Crystal  Method  Remark  Segregation energy from the same defect in bulk IrAl (negative if bound) [eV]
diffusion of the pair of substitutional Cr and a vacancy on Al sites along the Σ3 (111)[1-10] symmetric tilt grain boundary in CsCl-type IrAl  r2SCAN meta-GGA  not checked against measurements  1.52